Formula, System, Theory, Remark, Result
amorphous phase of InGaZnO4 (3 K/ps quench), "O atom (neighbours Ga at 1.85 Å (which has 4 O), In at 2.02 Å (5 O), In at 2.13 Å (5 O)), defect-free, melt-quenched sample 8", HSE06 ΔSCF on r2SCAN geometries, not checked against measurements; a learned potential made the glass, core-level O 1s binding-energy shift (relative to its element's mean in the defect-free film) 0.37 eV
SiCl2N(C(CH3)(NCH3))(CH3) adsorbed on Ni/Si-terminated NiSi(010) (axes b < a < c), -, rev-vdW-DF2, this method missed its lab check, "formation energy (against CH4(g), NH3(g), SiH4(g), HCl(g) and H2(g)) -0.07 eV"
amorphous InGaZnO_x (In/Ga/Zn molar ratio 2/3/1), "In atom (bonded to 5 O; 3.35 Å from the defect) at an O vacancy (charge 0; the missing O was bonded to 1 In, 1 Ga and 1 Zn; nearest metals Ga at 1.4 Å, Zn at 2.0 Å, In at 2.0 Å, In at 3.3 Å and Zn at 3.4 Å)", HSE06 on r2SCAN geometries, "such values missed their lab check, which had only other elements; a learned potential made the glass", quadrupole coupling C_Q of ¹¹⁵In -210 MHz
elementary step SiHI2* → SiI2* + H* on the Si-terminated (011) surface of PtSi (axes b < a < c), -, r2SCAN+rVV10//rev-vdW-DF2, not checked against measurements, reaction energy (each species adsorbed separately) -0.38 eV
methylated amorphous SiO2 with 2.8 Si-CH3/nm² and 1.4 OH/nm² (model of SiOCH), "thiophene adsorbed, cell footprint 1.45 nm², gas pressure set to 10 Pa", transition-state theory on r2SCAN+rVV10, not checked against measurements; one patch of a glass that a learned potential made; the slab may have a lower form, "log10 of the equilibrium fractional coverage by the intact molecule, ignoring reactions (250 °C) -7.2"
zirconium-doped wurtzite GaN (18.8% of the cation sites) with 6.25% compensating cation vacancies, "0 GPa, one Ga36Zr9N48 quasirandom supercell, lowest of the unconstrained ferroelectric switching paths found, 48 formula units", DFT-LDA, not checked against measurements, switching barrier 79.5 meV per formula unit
the reaction 2 Ni(tmeda)Cl2(g) + 4/3 SiH2I2(g) → Ni2Si(s) + 2 tmeda(g) + 1/3 SiCl4(g) + 4/3 I2(g) + 8/3 HCl(g), tmeda: tetramethylethylenediamine, ωB97M(2) with measured sublimation enthalpies and rev-vdW-DF2's formation energy of the solid, the same calculation in ωB97M-V missed its lab check, reaction enthalpy at 298 K 2.03 eV
rutile cell of 8 TiO2 formula units with 2 Ti replaced with Y and 1 O atom removed, "most stable structure found, C2 symmetry, monodomain (110) film epitaxially constrained to MoO2, axes referred to ideal rutile with a ≤ b, evaluated at fixed strain and 0 K", DFT-LDA, the same calculation in r2SCAN+rVV10 missed its lab check; the rutile cell is partly reconstructed; functionals give different space groups; for one orientation of the dopants; undoped rutile TiO2 comes out much too soft, mean static permittivity 36.0; static permittivity normal to the film 10.1; static permittivity along a 41.6; static permittivity along b 41.6; static permittivity along c 24.8